{"compound": "Ti2CuGe", "space_group": "P4/mmm", "system": "ε_biax = -1% in the (001) plane", "method": "r²SCAN", "strain perpendicular to the (001) plane [%]": 1.302}
{"compound": "Zn2SSe", "space_group": "P-4m2", "system": "ε_biax = +1.6% in the (001) plane", "method": "r²SCAN", "strain perpendicular to the (001) plane [%]": -1.934}